Computed values

(101)-oriented alpha-cristobalite SiO2 with 4.9 Q3 Si-OH surface sites per nm², band of the symmetric C-H stretch of CH3 bonded to Hf (one mode per cell) at the reacting site after the step O-H* + HfCp2Me2 → O-Hf(C5H5)2Me* + CH4, computational cell 1.6 nm² in area
functional: r2SCAN+rVV10
remark: not checked against measurements; the product may have lower forms
out-of-plane IR intensity per cell: 3.7 km/mol